Simulation summary

- the gas-phase dissociative ionization e⁻ + Mo(NtBu)Cl2 → MoCl2 + NtBu⁺ (rearranged) + 2 e⁻: PBE0-D3(BJ)//ωB97X-D3(BJ) (remark: not checked against measurements) thermochemical threshold at 0 K 10.71 eV